Calculated properties

formula	space group	functional	lattice constant a [Å]	lattice constant c [Å]	density [g/cm³]	mean distance to the nearest neighbour [Å]	shortest distance between two atoms [Å]
hexagonal HfCrP	P-62m	DFT (PBEsol)	6.556	3.351	10.44	2.464	2.335